Computed values

DFT-PBEsol gives the (0 0 1) face of Ca4Ir (space group I41/amd) (film thickness 6.1 Å) an E_vac − EF of 2.95 eV.
DFT-HSE06 gives the (10-10) face of WTi2O6 (space group P-31m) (film thickness 12.9 Å) an E_vac − EF of 3.12 eV.
DFT-PBEsol predicts that the (1 0 0) face of ZrTi4Ir (space group C2/m) (film thickness 8.1 Å) has an E_vac − EF of 3.58 eV.
AM05 gives the (0001) surface of RhCu3Ga3 (space group P63/m) (10.3 Å film) an E_vac − EF of 4.50 eV.